DFT results

| compound | space group | case | theory | volume [Å³ per atom] |
|---|---|---|---|---|
| NaSc6Hf2N9 | P-6m2 | no spin | r²SCAN | 11.8 |
| SrZn2P2 | P-3m1 | - | LAK | 21.2 |